Simulation summary

## Ta(NMe2)5 adsorbed on TiN(111), with a full layer of O in the places of the next N, and H on one O in three, coverage 0.62 per nm², intact
r²SCAN+rVV10 results
remark: an idealized termination; at best metastable, as a reacted form is lower in r2SCAN+rVV10
deformation energy of the substrate: 0.07 eV
deformation energy of the adsorbate: 0.37 eV
E_int between the deformed adsorbate and surface: -1.43 eV
adsorption energy contribution from nonlocal vdW correlation: -0.82 eV

## polar Pca2₁ phase of ZrO2 with 6.25 cat.% In and 6.25 cat.% Ta, stress-free, one quasi-random Zr28In2Ta2O64 cell
DFT (PBEsol) results
direction-averaged clamped-strain static permittivity: 26.4
εa at fixed strain (static, long axis): 22.7
static relative permittivity εr along the b axis at constant strain: 29.0
static dielectric constant parallel to the polarization axis c at constant strain: 27.5

## amorphous In-Ga-Zn-O (In:Ga:Zn = 4:2:3), O atom (bonded to 2 In and 2 Zn at 1.89 to 2.16 Å), defect-free, quenched sample 4
LAK on r²SCAN geometries results
remark: such values missed their lab check; a learned potential made the glass
electric quadrupole coupling constant C_Q of the O-17 nucleus: -2.18 MHz

## fluorine-on-oxygen substitutional defect in amorphous indium-gallium-zinc oxide (In:Ga:Zn molar ratio of 1:1:4), at an O site originally bonded to Zn at 1.87 Å, Zn at 1.92 Å, Zn at 1.93 Å, In at 2.24 Å
r2SCAN meta-GGA results
remark: a learned potential made the glass; not checked against measurements; one site in one model; in a larger cell the conduction band may take its electrons
Ec − ε(1+/1-): -0.69 eV

## ScAl3 (Pm-3m), 0.2 at.% excess Sc
PBEsol + dilute-defect thermodynamics results
remark: the same calculation in r2SCAN missed its lab check on diffusion in compounds; a lower path may exist
effective activation energy for Sc vacancy-mediated diffusion at 300 °C (formation + migration): 6.06 eV
Q2V,eff at 300 °C (E_f,2V + Em,2V): 5.23 eV

## clean W(110), ordered monolayer of the sulfonic acid C8H18O3S (R-SO3H → RSO3* + ½ H2, R = octyl), 4.04 molecules per nm², 2 per cell
optB88-vdW on rev-vdW-DF2 geometries results
remark: not checked against measurements
average reaction energy per adsorbate (uncoated surface and gas as reference, negative = favourable): -3.36 eV

## polar Pca2₁ phase of ZrO2 with 12.5 cat.% In and 12.5 cat.% Nb, stress-free, one quasi-random Zr24In4Nb4O64 cell, uniform polarization reversal with the polar and spacer layers swapping roles
r2SCAN meta-GGA results
remark: the same calculation in r2SCAN+rVV10 missed its lab check; real films switch at far lower fields
intrinsic coercive field from the maximum slope of the switching path, forward: 7.6 MV/cm
Ec,int from the path's maximum slope, backward direction: 7.7 MV/cm

## hydrogen-passivated silicon (001) surface with 2×1 periodicity, reaction Si2H6(g) + H* → SiH3* + SiH4(g) (exchange with a surface group; the molecule's Si atom gives one of its own H atoms to the leaving group, and takes the surface's) at a surface Si atom, 2.36 nm² cell
ωB97M-V//r²SCAN+rVV10 results
remark: not checked against measurements
activation energy from the adsorbed state: 1.92 eV
TS energy vs. separated reactants: 1.43 eV
backward barrier from the adsorbed products: 1.95 eV
overall energy barrier including desorption (largest rise from any state to a later one): 1.92 eV

## polar Pca2₁ HfO2 containing Dy on 18.8% of cation sites together with compensating O-site vacancies on 4.69% of O sites, stress-free, one quasi-random Hf26Dy6O61 cell, single domain, axis 1 the long one and 3 along the polarization as counted from fluorite
r2SCAN meta-GGA results
remark: not checked against measurements; the polar phase is strongly distorted
elastic constant C11: 341 GPa
elastic constant C22: 396 GPa
elastic constant C33: 395 GPa
elastic constant C23: 133 GPa
elastic constant C13: 112 GPa
elastic constant C12: 124 GPa

## hydroxylated α-cristobalite SiO2(101) (single silanols, 4.9 OH/nm²), C atom (bonded to 3 H and C; one of 2 alike) of intact adsorbed AlMe2(OiPr), coverage 0.61 per nm²
r²SCAN ΔSCF on r²SCAN+rVV10 geometries results
remark: its lab check passed, but had no case like this
C 1s XPS binding energy referred to the vacuum level of the surface before adsorption and calibrated to a single measured peak: 290.04 eV

## β-Si3N4(0001) with 6.0 F and 6.0 NH per nm², F atom (bonded to N of the surface) of reacted F2 (split into F (on N) and F (on Si)), coverage 0.67 per nm²
r²SCAN ΔSCF on r²SCAN+rVV10 geometries results
remark: not checked against measurements; other products may be lower
fluorine 1s binding energy shift excluding final-state relaxation (measured from F bonded to one neighbouring F in F2 vapour): -1.94 eV

## Ru (P6_3/mmc), free-standing 0.44 nm diameter [2-1-10] nanowire, 3 atoms per repeat
r2SCAN meta-GGA results
remark: magnetic here, unlike the bulk, perhaps spuriously
mean bond-length relaxation (d_relaxed − d_ideal)/d_ideal from the ideal cut: -5.3 %
maximum internuclear distance across the wire: 2.3 angstrom

## the gas-phase reaction HfCp(NMe2)3 + H2O → HfCp(NMe2)2(OH) + HNMe2
PBE0-D3(BJ) results
remark: not checked against measurements
heat of reaction at 298 K (ΔH, negative if exothermic): -55.7 kJ/mol
ΔS(298 K, 1 bar) for the reaction: 30 J/(mol K)

## Al(dmap)(CH3)2 adsorbed on Al/Ni-terminated NiAl(110), dmap: 1-dimethylamino-2-propoxide
rev-vdW-DF2 results
remark: this method missed its lab check on binding energies
Gibbs adsorption energy within the harmonic approximation at 200 °C and 10 Pa: 0.00 eV
Gibbs adsorption energy within the harmonic approximation at 300 °C and 10 Pa: 0.29 eV
Gibbs adsorption energy within the harmonic approximation at 400 °C and 10 Pa: 0.58 eV

## polar orthorhombic (Pca21) Hf0.5Zr0.5O2 with Er on 6.25% of the cation sites and compensating vacancies on 1.56% of the O sites, stress-free, one quasi-random Hf15Zr15Er2O63 cell, single domain, axis 1 the long one and 3 along the polarization as counted from fluorite
r²SCAN+rVV10 results
remark: not checked against measurements
elastic constant C44: 87 GPa
elastic constant C55: 83 GPa
elastic constant C66: 119 GPa

## F⁺ fragment ion production via e⁻ + NbF2 → NbF + F⁺ + 2e⁻ in the gas phase
ωB97M-V//ωB97X-D3(BJ) results
remark: not checked against measurements
Eth (thermochemical, 0 K): 24.01 eV

## Ca-doped wurtzite ZnO with Ca on 25% of cation sites, (0001) film at +1% biaxial strain, one quasi-random Zn36Ca12O48 cell
DFT (PBEsol) results
remark: not checked against measurements
kt²: 21.3 %

## Rh(acac)(cod) adsorbed on Rh(111) precovered with 10.2 Si per nm², 1.57 nm² cell, acac: acetylacetonate, cod: 1,5-cyclooctadiene
optB88-vdW//rev-vdW-DF2 results
remark: the same calculation in rev-vdW-DF2 missed its lab check on clean surfaces; a bond is so stretched that an adsorbate may be little more than its pieces; an adsorbed state may be short-lived
E_ads (negative if bound): -3.80 eV

## bare Cu(111), reaction C4H10O3P* → C4H9* + HO3P* at a full inhibitor layer of butylphosphonic acid (bound by BuPO3H2 → PC4H10O3* + ½ H2; 5.4 per nm²), 1.48 nm² cell
optB88-vdW//r²SCAN+rVV10 results
remark: r2SCAN+rVV10 missed its lab check on layers' densities and losses; a higher saddle may lie on the way; a surface atom is also pulled from its site; other bonds change too
energy barrier: 2.66 eV

## tetragonal TiPbO3, Ta-on-Ti substitution
r²SCAN with HSE06 band edges + a polaron self-interaction correction results
remark: spin-orbit coupling matters here, and is left out; less sure for a partly filled d or f shell; the host's gap is unsure; this method missed its lab check
ε(1+/0) − Ev: 2.89 eV
Ec − ε(1+/0): 0.17 eV

## electron-impact cracking of Ru(O)H2 gas to Ru(O)H⁺ + H + 2e⁻
CCSD(T)//ωB97X-D3(BJ) results
remark: not checked against measurements; some of this molecule's thresholds have a large triples correction; a ground state's spin is unsure
Eth (thermochemical, 0 K): 11.80 eV

## CH3NC(CH3)NCH2 adsorbed on Ni/Si-terminated NiSi(111)
detailed balance with unit sticking on r²SCAN+rVV10//rev-vdW-DF2 results
remark: the same calculation in rev-vdW-DF2 missed its lab check on binding energies
log10(k_des/s⁻¹) at 200 °C: -17.9
log10(k_des/s⁻¹) at 300 °C: -11.3
log10(k_des/s⁻¹) at 400 °C: -6.7

## C (Fd-3m), Ru on C's site, net spin 1 μB at charge +1 and 0 μB at charge 0
r2SCAN meta-GGA results
remark: one charge would lose its carrier to a band; such values missed their lab check
Franck–Condon relaxation energy in charge state +1 after a vertical transition from charge state 0: 0.05 eV
Huang–Rhys factor in charge state +1, starting from the geometry of charge state 0: 0.59
ħω_eff, charge state q = +1, along the +1/0 configuration coordinate: 87 meV
Franck–Condon relaxation energy in charge state 0 after a vertical transition from charge state +1: 0.07 eV
Huang–Rhys factor in charge state 0, starting from the geometry of charge state +1: 0.67
ħω_eff, charge state q = 0, along the +1/0 configuration coordinate: 98 meV

## ferroelectric orthorhombic HfO2, defect pair of a Ti-on-Hf substitution and a vacancy on the O sublattice, in its lowest form at each charge
DD-r²SCAN results
remark: the supercell may bias an open shell's anisotropy; not checked against measurements
strain derivative of the defect formation energy, dE_f/dε, for biaxial tension in the (001) plane, q = -1, EF at the VBM: 27 meV/%
dE^f/dε under [100] uniaxial tension, charge state -1, EF = EV: 24 meV/%

## AlN(0001), with NH2 on three in four of the top Al atoms and NH3 on the rest, etch step *Al + *NH2 + HF(g) → *Al-F + NH3(g) (HF turning NH2 into NH3), 1.00 nm² cell
r²SCAN+rVV10 results
remark: not checked against measurements; the polar slab has an unscreened field
energy of reaction for infinitely separated reactants and products: -1.65 eV
reaction energy ΔE at the most favourable site found (isolated reactants to isolated products): -1.71 eV
adsorbed product complex energy with respect to the isolated reactants: -0.52 eV

## CuAu-ordered GaAlAs2 (P-4m2), Sn on As's site, an ordered alloy
r2SCAN meta-GGA results
Bader charge of the Sn atom in charge state -1: -1.10 e

## amorphous In-Ga-Zn-O (In:Ga:Zn = 5:1:6), nearest metal to an H on metal at an O vacancy holding one H (charge -1; with two electrons trapped on metals)
HSE06 on r²SCAN geometries results
remark: such values missed their lab check; a learned potential made the glass; most sites may ionize in a larger cell; some sites aren't minima in HSE06; some sites include a lasting rearrangement of the glass; most sites are probably less stable than at charge +1
⁷¹Ga QCC magnitude (C_Q), avg. of 4 sites where the metal is Ga: 19.9 MHz
lowest gallium-71 quadrupolar coupling magnitude C_Q across 4 sites where the atom is gallium: 15.6 MHz
⁷¹Ga nuclear quadrupole coupling constant C_Q (largest absolute value, 4 sites with Ga in that position): 27.4 MHz
standard deviation (1σ) of the magnitude of the ⁷¹Ga quadrupolar coupling constant C_Q over 4 sites where that atom is Ga: 5.1 MHz

## N-substituted o-HfO2 (Pca2₁, polar) with N on 3.12% of anion sites and compensating vacancies on 1.56% of O sites, stress-free, Hf32O61N2 cell, single domain, axis 1 the long one and 3 along the polarization as counted from fluorite
DFT (PBEsol) results
remark: not checked against measurements
piezoelectric strain coefficient d33: -1.3 pm/V
piezoelectric strain coefficient d31: -2.2 pm/V
piezoelectric strain coefficient d32: -1.8 pm/V
piezoelectric strain coefficient d15: -1.9 pm/V
piezoelectric strain coefficient d24: 7.6 pm/V
d33,f with in-plane substrate clamping, along c: -2.63 pm/V

## gas-phase reaction HfCl3(NHtBu) → HfCl3 + NHtBu
a collision-limit estimate on CCSD(T)//PBE0-D3(BJ) results
remark: not checked against measurements
log10(k∞,max/s⁻¹) at 200 °C: -28.8
log10(k∞,max/s⁻¹) at 300 °C: -20.3
log10(k∞,max/s⁻¹) at 400 °C: -14.4

## an isolated pair of neutral Cl and Pb atoms, lowest electronic state found, spin-unrestricted
scalar-relativistic r²SCAN results
net number of unpaired electrons at 0.7 Å: 1
net number of unpaired electrons at 0.8 Å: 1
net number of unpaired electrons at 0.9 Å: 1
net number of unpaired electrons at 1 Å: 1
net number of unpaired electrons at 1.1 Å: 1
net number of unpaired electrons at 1.2 Å: 1

## a-Al2O3 with a surface OH coverage of 7.2 per nm², reaction O-H* + WCl5 → O-WCl4* + HCl, 1.11 nm² cell, gas at 10 Pa
transition-state theory on optB88-vdW//r²SCAN+rVV10 results
remark: r2SCAN+rVV10 missed its lab check on sticking probabilities; a lower path may exist; one patch of a glass that a learned potential made; the slab has a lower form; with estimated vibrations
log10 of the back-reaction rate constant in s⁻¹ at 250 °C: 5.7
log10 of the probability of reaction per gas-surface collision at 250 °C: 0.0

## gaseous PbI3, name: lead triiodide
binary-encounter-Bethe (BEB) theory on Hartree-Fock orbitals with an ωB97M-V threshold results
remark: not checked against measurements; too low, as an outer core shell is left out
total electron impact ionisation cross-section at 70 eV: 18.9 Å²
total electron impact ionisation cross-section at 100 eV: 17.1 Å²
total electron impact ionisation cross-section at 200 eV: 12.2 Å²
total electron impact ionisation cross-section at 500 eV: 6.62 Å²
total electron impact ionisation cross-section at 1000 eV: 3.88 Å²